Simulation summary

## HCN in No. 44
r2SCAN+D4 results
ΔEf: 0.32 eV atom⁻¹